Computed values

Within rev-vdW-DF2, LuSe5 (Cmcm) is found to have a formation energy of -0.62 eV per atom. NiPd3InSb (P3m1) was studied in r2SCAN meta-GGA, where its formation energy equals -0.32 eV per atom. Within DFT (PBEsol), Ni6PdSn4 (P3m1) is found to have a formation energy of -0.22 eV per atom. S3TeZr5 (Cm) was studied in DFT (PBEsol), where its formation energy equals -1.28 eV per atom.